Formula  System  Theory  Remark  Result
Si$_{3}$N$_{4}$ (amorphous, surface NH$_{2}$: 4.3 nm⁻², surface NH: 4.3 nm⁻²)  etch step (*N)Si(OH)3 + H2O(g) → *NH + Si(OH)4(g) (H2O breaking the last Si-N back bond, with a neighbouring group of the surface as the proton's relay; once the site has reacted with 2 H2O), reacting Si initially has nearest neighbors O at 1.63, 1.64 and 1.64 Å and N at 1.71 Å and loses its bond to the one at 1.71 Å, 1.16 nm² cell  r2SCAN+rVV10  this method missed its lab check on barriers; a lower path may exist; its edge-sharing tetrahedra may be unusually reactive; one patch of a glass that a learned potential made; one site of one small amorphous model; the surface is metastable, as it has a lower form  activation barrier (from the adsorbed state) 3.75 eV; transition-state energy (relative to the separated reactants) 3.06 eV; reverse barrier (from the adsorbed products) 3.51 eV
α-cristobalite SiO$_{2}$(101) surface with a single-silanol density of 4.9 nm⁻²  reaction O-As(OEt)2* + Sb(SiMe3)3 → O-As(OEt)(Sb(SiMe3)2)* + SiMe3(OEt) (ligand swap with a co-reactant; following O-H* + As(OEt)3 → O-As(OEt)2* + EtOH; the grafted As is bonded to one O of the surface), 1.63 nm² surface cell  ωB97M-V//r2SCAN+rVV10  not checked against measurements  activation barrier (from the adsorbed state) 1.62 eV; transition-state energy (relative to the separated reactants) 0.73 eV; reverse barrier (from the adsorbed products) 1.95 eV; overall barrier (largest rise from any state to a later one, desorption included) 1.62 eV
Si(100)-(2×1), with one NH2 and one H on each dimer, and every NH2 on the same side of the row  reaction N-H* + SiH2(NEt2)2 → N-SiH2(NEt2)* + HNEt2 (first ligand exchange), 1.18 nm² cell  RPBE//r2SCAN+rVV10  r2SCAN+rVV10 missed its lab check on barriers; a higher saddle may lie on the way; crowded by its periodic images  activation barrier (from the adsorbed state) 1.36 eV; transition-state energy (relative to the separated reactants) 1.73 eV; overall barrier (largest rise from any state to a later one, desorption included) 1.73 eV
Ge(111), with one H on each top Ge atom  etch step (*Ge)GeHF2 + H2O(g) → *GeH + GeHF2(OH)(g) (H2O breaking the last Ge-Ge back bond), 1.25 nm² cell  HSE06-D3(BJ)//r2SCAN+rVV10  r2SCAN+rVV10 missed its lab check on barriers  activation barrier (from the adsorbed state) 1.90 eV; transition-state energy (relative to the separated reactants) 1.64 eV; reverse barrier (from the adsorbed products) 1.47 eV; overall barrier (largest rise from any state to a later one, desorption included) 1.90 eV